Computed values

r2SCAN on r2SCAN+rVV10 geometries gives a surface Ni atom (bonded to 4 Si, and to N and Co of the adsorbate; level with the adsorbate-free surface's top heavy atom) beside intact adsorbed Co(CO)3(NO) on bare NiSi(010), in the setting Pnma, whose b is the shortest axis (coverage 0.89 per nm²) (remark: the thin slab distorts; the surface is metastable, as it has a lower form; partly dissociated, with a bond stretched by over 18%; a bond of the surface opens) a ground-state Bader charge of Ni of -0.28 e and a q_Bader(Ni) with the core hole (hole charge included) of 0.06 e.
r2SCAN on r2SCAN+rVV10 geometries gives a surface Ni atom (bonded to H, 6 Al and 4 Ni, and to Si of the adsorbate; level with the adsorbate-free surface's top heavy atom; one of 2 alike) beside reacted trisilylamine (split into H7NSi3 (on Al and Ni) and 2 × H (on Ni)) on clean NiAl(110) (1.08 nm⁻² coverage) (remark: other products may be lower) a ground-state Bader charge of Ni of -1.30 e, a q_Bader(Ni) with the core hole (hole charge included) of -0.55 e and a peak-to-peak variation of the initial-state nickel 2p3/2 shift among like atoms of 0.09 eV.